DFT results

| crystal | system | method | remark | result |
|---|---|---|---|---|
| pristine Cu(111) | reaction [C2H3O2]* + HfCl4 → Cl* + [C2H3O2]HfCl3* at a full inhibitor layer of acetic acid (bound by AcOH → C2H3O2* + ½ H2; 6.7 per nm²), less one molecule per cell,, 1.48 nm² supercell | optB88-vdW//r2SCAN+rVV10 | not checked against measurements; a higher saddle may lie on the way; from a constrained structure, not a true saddle | transition-state energy (relative to the separated reactants) -1.55 eV; activation barrier (from the adsorbed state) 0.53 eV |
| hydrogenated amorphous silicon carbonitride (SiCN:H) with 39% H (modelled as Si36N22C28H54) | reaction Si-N + NH3 → Si-NH2 + H-N of one molecule with one Si-N bond, at one 1.77 Å bond picked for a low transition state, with the attacked Si bonded to 2 N and 2 C, and the leaving N to 1 H and 2 Si at angles of 116° and 118° to the bond | r2SCAN+rVV10 | barely checked against measurements; the glass is a bond-switching model; probably about 0.2 eV too low, to judge by coupled cluster on molecules | transition-state energy (relative to the free gas and the empty glass) 0.71 eV; activation barrier (from the molecule's lowest state beside the bond) 1.16 eV |
| amorphous Al2O3 with 7.2 OH/nm² | reaction O-H* + MoO2Cl2 → O-MoO2Cl* + HCl at a full inhibitor layer of bis(dimethylamino)dimethylsilane (bound by SiMe2(NMe2)2 + H* → SiC4H12N* + C2H7N; 1.8 per nm²), less one molecule per cell,, 1.11 nm² supercell | optB88-vdW//r2SCAN+rVV10 | not checked against measurements; one patch of a glass that a learned potential made; the slab has a lower form | transition-state energy (relative to the separated reactants) -0.74 eV; activation barrier (from the adsorbed state) 0.65 eV; reaction energy (from the separated reactants to the adsorbed products) -1.32 eV; reaction energy (from the separated reactants to the separated products) -0.80 eV |
| pristine Ru(0001) | reaction Hf(NMe2)4 → C8H23HfN4* + H* (by C-H scission; Hf(NMe2)4 = tetrakis(dimethylamido)hafnium) at a full inhibitor layer of bis(dimethylamino)dimethylsilane (bound by SiMe2(NMe2)2 → SiC6H17N2* + ½ H2; 1.9 per nm²), less one molecule per cell,, 1.57 nm² supercell | rev-vdW-DF2//r2SCAN+rVV10 | not checked against measurements; an unconfirmed saddle | transition-state energy (relative to the separated reactants) -0.27 eV; activation barrier (from the adsorbed state) 0.74 eV; shift of the transition-state energy by the inhibitor (inhibited less uninhibited surface, each at its best site) 2.57 eV |
| amorphous SiO2 with 4.1 OH per nm² | reaction O-H* + Ru(EtCp)2 → O-Ru(EtCp)* + EtCpH (Ru(EtCp)2 = bis(ethylcyclopentadienyl)ruthenium) at a full inhibitor layer of acetic acid (bound by AcOH + OH* → C2H3O2* + H2O; 3.4 per nm²), less one molecule per cell,, 1.45 nm² cell | rev-vdW-DF2//r2SCAN+rVV10 | not checked against measurements; one patch of a glass that a learned potential made; the slab has a lower form | transition-state energy (relative to the separated reactants) 1.18 eV; activation barrier (from the adsorbed state) 1.87 eV; reaction energy (from the separated reactants to the adsorbed products) 0.50 eV; reaction energy (from the separated reactants to the separated products) 1.74 eV |
| BSG (Si30B8O72, B:Si = 4:15) | reaction Si-O + H2O → Si-OH + H-O of one molecule with one Si-O bond, scission of a representative 1.62 Å bond, with 4 O around the attacked silicon and 2 Si subtending 136° at the leaving oxygen | rev-vdW-DF2 on r2SCAN+rVV10 geometries | barely checked against measurements; the glass is a bond-switching model; probably about 0.2 eV too low, to judge by coupled cluster on molecules; the highest of 2 saddles | transition-state energy (relative to the free gas and the empty glass) 1.38 eV; activation barrier (from the molecule's lowest state beside the bond) 1.26 eV |
| hydrogenated amorphous silicon nitride (SiN:H) with 20% H (modelled as Si44N62H26) | reaction Si-H + CH3OH → Si-OCH3 + H2 of one molecule with one Si-H bond, at one 1.48 Å bond picked as typical, with the attacked Si bonded to 1 H and 3 N, and the leaving H to 1 Si | rev-vdW-DF2 on r2SCAN+rVV10 geometries | barely checked against measurements; the glass is a bond-switching model; probably about 0.2 eV too low, to judge by coupled cluster on molecules | transition-state energy (relative to the free gas and the empty glass) 2.13 eV; activation barrier (from the molecule's lowest state beside the bond) 1.92 eV |
| HfO2 in non-crystalline form | reaction Hf-O + H2 → Hf-H + H-O of one molecule with one Hf-O bond, at one representative 2.17 Å Hf–O bond, attacked Hf coordinated by 7 O, leaving O by 4 Hf at 101°, 106° and 130° to that bond | PBE0-D3(BJ) on r2SCAN+rVV10 geometries | barely checked against measurements; a learned potential made the glass; probably about 0.2 eV too low, to judge by coupled cluster on molecules; the search is unsure in glasses with a metal; the attacked bond doesn't fully break | transition-state energy (relative to the free gas and the empty glass) 2.05 eV; activation barrier (from the molecule's lowest state beside the bond) 1.75 eV |
| amorphous Si3N4, surface groups: 4.3 NH2/nm² + 4.3 NH/nm² | reaction N-H* + HfCl4 → N-HfCl3* + HCl at a full inhibitor layer of hexafluoroacetylacetone (enol) (bound by Hhfac + NH2* → C5HO2F6* + NH3; 1.7 per nm²), less one molecule per cell,, 1.16 nm² supercell | rev-vdW-DF2//r2SCAN+rVV10 | not checked against measurements; an unconfirmed saddle; its edge-sharing tetrahedra may be unusually reactive; one patch of a glass that a learned potential made; the slab has a lower form | transition-state energy (relative to the separated reactants) -0.27 eV; activation barrier (from the adsorbed state) 1.28 eV; shift of the transition-state energy by the inhibitor (inhibited less uninhibited surface, each at its best site) 0.80 eV |
| amorphous TiO2 with 4.1 OH/nm² | reaction O-H* + MoO2Cl2 → O-MoO2Cl* + HCl at a full inhibitor layer of 3-hexyne (bound by hexyne + H* → C6H11*; 2.7 per nm²), 1.46 nm² supercell | optB88-vdW//r2SCAN+rVV10 | not checked against measurements; an unconfirmed saddle; one patch of a glass that a learned potential made | transition-state energy (relative to the separated reactants) -0.56 eV; activation barrier (from the adsorbed state) 0.13 eV; shift of the transition-state energy by the inhibitor (inhibited less uninhibited surface, each at its best site) 0.22 eV |
| model native oxide of W: a-WO3, 4.1 OH nm⁻² | reaction O-H* + Ru(tmm)(CO)3 → O-Ru(CO)3(tmm·H)* (Ru(tmm)(CO)3 = tricarbonyl(trimethylenemethane)ruthenium) at a full inhibitor layer of (dimethylamino)trimethylsilane (bound by SiMe3(NMe2) + H* → SiC3H9* + C2H7N; 2.7 per nm²), 1.46 nm² supercell | HSE06-D3(BJ)//r2SCAN+rVV10 | not checked against measurements; a higher saddle may lie on the way; one patch of a glass that a learned potential made | transition-state energy (relative to the separated reactants) 2.70 eV; activation barrier (from the adsorbed state) 3.21 eV; shift of the transition-state energy by the inhibitor (inhibited less uninhibited surface, each at its best site) 2.52 eV |
| pristine W(110) | reaction Hf(NEtMe)4 → C12H31HfN4* + H* (by C-H scission; Hf(NEtMe)4 = tetrakis(ethylmethylamido)hafnium) at a full inhibitor layer of 3-hexyne (bound by hexyne → C6H9* + ½ H2; 3.4 per nm²), 1.48 nm² supercell | optB88-vdW//r2SCAN+rVV10 | not checked against measurements | transition-state energy (relative to the separated reactants) 1.17 eV; activation barrier (from the adsorbed state) 2.23 eV; shift of the transition-state energy by the inhibitor (inhibited less uninhibited surface, each at its best site) 3.89 eV; reaction energy (from the separated reactants to the adsorbed products) 0.39 eV |
| TiN(100) (clean surface) | reaction MoF6 → MoF6* (between the inhibitors) at a full inhibitor layer of butanal (bound by butanal → C4H7O* + ½ H2; 5.6 per nm²), less one molecule per cell,, 1.78 nm² supercell | rev-vdW-DF2//r2SCAN+rVV10 | not checked against measurements; a lower path may exist; the top may be a constrained point on the way into the layer | transition-state energy (relative to the separated reactants) -0.96 eV; activation barrier (from the adsorbed state) 1.79 eV |
| phosphosilicate glass with one P to eight Si (modelled as Si32P4O74) | reaction P=O + NH3 → P(NH2)-OH of one molecule with one P=O bond, at one 1.46 Å bond picked as typical, with the attacked P bonded to O at 1.46, O at 1.55, O at 1.57 and O at 1.57 Å, and the double bond's O to 1 P | PBE0-D3(BJ) on r2SCAN+rVV10 geometries | barely checked against measurements; the glass is a bond-switching model; probably about 0.2 eV too low, to judge by coupled cluster on molecules | transition-state energy (relative to the free gas and the empty glass) 1.49 eV |
| hydrogenated amorphous silicon carbonitride (SiCN:H) with 21% H (modelled as Si46N32C26H28) | reaction Si-N + NH3 → Si-NH2 + H-N of one molecule with one Si-N bond, at one 1.81 Å bond picked as typical, with the attacked Si bonded to 3 N and 1 C, and the leaving N to 3 Si at angles of 113° and 121° to the bond | PBE0-D3(BJ) on r2SCAN+rVV10 geometries | barely checked against measurements; the glass is a bond-switching model; other bonds change too; this glass's gap and easiest reactions may be those of defects; probably about 0.2 eV too low, to judge by coupled cluster on molecules; the search may have missed a lower form | transition-state energy (relative to the free gas and the empty glass) 2.29 eV; activation barrier (from the molecule's lowest state beside the bond) 2.18 eV |
| hydroxylated ZrO2(-111) in the monoclinic phase, with 4.5 bridging OH/nm² | reaction O-H* + Ru(EtCp)2 → O-Ru(EtCp)* + EtCpH (Ru(EtCp)2 = bis(ethylcyclopentadienyl)ruthenium) at a full inhibitor layer of bis(dimethylamino)dimethylsilane (bound by SiMe2(NMe2)2 + H* → SiC4H12N* + C2H7N; 2.3 per nm²), less one molecule per cell,, 1.33 nm² supercell | r2SCAN+rVV10 | not checked against measurements | transition-state energy (relative to the separated reactants) 1.53 eV; activation barrier (from the adsorbed state) 2.71 eV; shift of the transition-state energy by the inhibitor (inhibited less uninhibited surface, each at its best site) 0.75 eV; reaction energy (from the separated reactants to the adsorbed products) 0.66 eV; reaction energy (from the separated reactants to the separated products) 0.85 eV |